First-principles data

| crystal | space group | system | method | remark | result |
|---|---|---|---|---|---|
| MoTlF6 | Fm-3m, #225 | - | TASK | - | DOS within ~0.2 eV of E_F 1.046 states/eV per atom; near-E_F spin polarization 100 %; maximum spin magnetic moment on a single atom 0.966 μ_B |
| 1T-TiSe2 | P-3m1 | - | LDA+SOC | - | DOS within ~0.2 eV of E_F 0.344 states/eV per atom; mean Fermi speed 3.541 10⁵ m/s |
| Ag4SbBi | F-43m | - | DFT (PBEsol) | - | DOS within ~0.2 eV of E_F 0.335 states/eV per atom |
| Mn2FeGa | P4/mmm, #123 | - | PBEsol+SOC | - | DOS within ~0.2 eV of E_F 0.825 states/eV per atom; maximum spin magnetic moment on a single atom 1.913 μ_B; highest atom-resolved orbital moment m_L in absolute value 0.043 μ_B |
| CoPtNi6 | P-6m2 | - | DFT (r2SCAN) | - | DOS within ~0.2 eV of E_F 1.423 states/eV per atom; near-E_F spin polarization -79.04 %; G_Hill 56.82 GPa; modulus of elasticity (Hill average) 156.9 GPa; elastic constant C11 296.3 GPa; elastic constant C12 218.1 GPa |
| KSmO2 | R-3m, #166 | - | PBEsol+SOC | - | DOS within ~0.2 eV of E_F 1.555 states/eV per atom; maximum spin magnetic moment on a single atom 4.978 μ_B; highest atom-resolved orbital moment m_L in absolute value 1.845 μ_B |
| Ti2W2Co2NiPt | Cmmm, #65 | (001) plane strained biaxially by +1% | vdW-DF-cx | - | DOS within ~0.2 eV of E_F 0.955 states/eV per atom |
| AlTi | C2/m | - | DFT (r2SCAN) | - | DOS within ~0.2 eV of E_F 0.888 states/eV per atom |
| ε1-tricopper germanide | - | +0.8% [010] uniaxial strain | DFT (r2SCAN) | - | DOS within ~0.2 eV of E_F 0.262 states/eV per atom; E_strained − E_unstrained 0.168 meV/atom; uniaxial stress (tension positive) 0.905 GPa |
| Ge7C | Pm, #6 | - | mBEEF | - | DOS within ~0.2 eV of E_F 0.073 states/eV per atom |
| L12 AgCu3 | Pm-3m, #221 | - | optB86b-vdW | doubtful: the k-mesh, or the interpolation on it, may be too coarse | DOS within ~0.2 eV of E_F 0.339 states/eV per atom; mean Fermi speed 8.943 10⁵ m/s |
| Na4Si3Ge | Pmm2 | +1% biaxial strain in the (010) plane | r²SCAN-L | - | DOS within ~0.2 eV of E_F 0.279 states/eV per atom |
| Fe2Pt3Ni2 | Cm, #8 | - | optPBE-vdW | - | DOS within ~0.2 eV of E_F 1.059 states/eV per atom; near-E_F spin polarization -48.98 %; maximum spin magnetic moment on a single atom 2.916 μ_B |
| ordered BaW0.5Mo0.5O3 | Fm-3m, #225 | 10 GPa | vdW-DF2 | - | DOS within ~0.2 eV of E_F 0.396 states/eV per atom |
| CdAl7 | Fm-3m, #225 | - | GAM | doubtful | DOS within ~0.2 eV of E_F 0.329 states/eV per atom |
| Mn4Fe3Pt | Fmmm, #69 | with the lattice vectors of Mn4Fe3Ni | DFT (r2SCAN) | - | DOS within ~0.2 eV of E_F 0.653 states/eV per atom; near-E_F spin polarization 54.18 %; maximum spin magnetic moment on a single atom 2.947 μ_B |
| MnNiGe4 | P4/mmm, #123 | - | BEEF-vdW | - | DOS within ~0.2 eV of E_F 0.550 states/eV per atom; near-E_F spin polarization -16.18 %; maximum spin magnetic moment on a single atom 2.951 μ_B |
| MgTaRu2 | Fm-3m, #225 | - | SCAN | - | DOS within ~0.2 eV of E_F 0.717 states/eV per atom; mean Fermi speed 4.218 10⁵ m/s |
| TaCo2In | P4/mmm, #123 | - | PBEsol+SOC | - | DOS within ~0.2 eV of E_F 0.807 states/eV per atom; maximum spin magnetic moment on a single atom 0.578 μ_B; highest atom-resolved orbital moment m_L in absolute value 0.038 μ_B |
| PdCoSn | P4/nmm, #129 | - | PBEsol+SOC | - | DOS within ~0.2 eV of E_F 1.187 states/eV per atom; maximum spin magnetic moment on a single atom 0.902 μ_B; highest atom-resolved orbital moment m_L in absolute value 0.072 μ_B |
| TiMo3N4 | P2/m, #10 | - | DFT (r2SCAN) | - | DOS within ~0.2 eV of E_F 0.440 states/eV per atom |
| CrTa2Se4 | C2/m, #12 | - | DFT (PBEsol) | - | DOS within ~0.2 eV of E_F 0.498 states/eV per atom; near-E_F spin polarization 35.10 %; maximum spin magnetic moment on a single atom 3.074 μ_B |
| UAuGa | P63/mmc | - | PBEsol+SOC | - | DOS within ~0.2 eV of E_F 1.522 states/eV per atom; maximum spin magnetic moment on a single atom 2.306 μ_B; highest atom-resolved orbital moment m_L in absolute value 1.069 μ_B |
| ZrAuSn | P-6m2, #187 | - | revTPSS | - | DOS within ~0.2 eV of E_F 0.545 states/eV per atom |